Crystal & Case & Functional & Remark & Result \\
\hline
bare C54-TiSi2(001) & surface Ti atom (bonded to 2 H and 8 Si, and to C of the adsorbate; level with the adsorbate-free surface's top heavy atom) beside reacted Sn(NMe2)4 (split into C2H6NSn (on Si and Ti), 2 × C2H6N (on Ti) and C2H6N (on Si)), coverage 0.64 per nm² & PBEsol ΔSCF on r2SCAN+rVV10 geometries & its lab check passed, but had no case like this; the thin slab distorts; the surface is metastable, as it has a lower form; its calibration, in a metal, may not carry over; other products may be lower & core-level Ti 2p3/2 binding energy (from the Fermi level, calibrated to one measured line) 453.83 eV \\
(001)-oriented anatase TiO₂ after surface hydroxylation (4.7 × 10¹⁴ terminal OH groups/cm²) & surface Ti atom (bonded to 5 O, and to O of the adsorbate; 1.5 Å below the adsorbate-free surface's top heavy atom) beside the adsorbed product of the step O-Ti(OiPr)3* + H2O → O-Ti(OH)(OiPr)2* + iPrOH (earlier: Ti(OiPr)4 binds at O-H and loses OiPr as iPrOH), coverage 0.78 per nm² & r2SCAN ΔSCF on r2SCAN+rVV10 geometries & its lab check passed, but had no case like this; the real surface's full reconstruction is left out; its calibration, in a metal, may not carry over; the product may have lower forms; less sure for a transition metal in a compound & core-level Ti 2p3/2 binding energy (from the vacuum level of the adsorbate-free surface, calibrated to one measured line) 463.29 eV \\
TiN(111), with a full layer of O in the places of the next N & surface Ti atom (bonded to 3 O and 3 N; 0.9 Å below the surface's top heavy atom; one of 12 alike) & r2SCAN ΔSCF on r2SCAN+rVV10 geometries & its lab check passed, but had no case like this; an idealized termination; its calibration, in a metal, may not carry over & core-level Ti 2p3/2 binding energy (from the Fermi level, calibrated to one measured line) 455.39 eV \\
a-HfO₂ between two TiN(001) contacts & mean line of the regular Ti atoms inside the electrode in a stack & r2SCAN ΔSCF & one small model of the interface; the stack has a lower, rebuilt form & core-level Ti 2p3/2 binding energy (from the Fermi level, calibrated to one measured line) 455.18 eV \\